{"compound": "Co2AlSi", "space_group": "Fm-3m", "system": "no spin", "method": "WC", "remark": "doubtful: it includes the strain energy of another functional's geometry", "E − E(FM start) [meV per Co atom]": 36.74}
{"compound": "Co5Pd2", "space_group": "Immm", "system": "spins alternating (110) planes", "method": "DFT-PBEsol", "remark": "doubtful", "E − E(FM start) [meV per Co atom]": 202.9}
{"compound": "CoGa2O6", "space_group": "Pnnm", "system": "spins alternating (001) planes", "method": "BEEF-vdW", "remark": "doubtful: it includes the strain energy of another functional's geometry", "E − E(FM start) [meV per Co atom]": 68.91}
{"compound": "Rb2CoF4", "space_group": "I4/mmm", "system": "without spin polarization", "method": "DFT (LDA)", "remark": "doubtful: it includes the strain energy of another functional's geometry", "E − E(FM start) [meV per Co atom]": 318.2}
{"compound": "LaCoPtSi2", "space_group": "P4/nmm", "system": "ferromagnetic (100) sheets with alternating magnetization", "method": "DFT-HSE06", "remark": "doubtful: it includes the strain energy of another functional's geometry", "E − E(FM start) [meV per Co atom]": -165.8}
{"compound": "CoAu3In3Sn", "space_group": "Pmm2", "system": "ferromagnetic (100) sheets with alternating magnetization", "method": "optPBE-vdW", "remark": "doubtful: it includes the strain energy of another functional's geometry", "E − E(FM start) [meV per Co atom]": 3.55}
{"compound": "CoAg", "space_group": "R-3m", "system": "without spin polarization", "method": "rSCAN", "remark": "doubtful: it includes the strain energy of another functional's geometry", "E − E(FM start) [meV per Co atom]": 744.3}
{"compound": "Co4Si", "space_group": "I4/m", "system": "without spin polarization", "method": "DFT-HSE06", "remark": "doubtful: it includes the strain energy of another functional's geometry", "E − E(FM start) [meV per Co atom]": 875.2}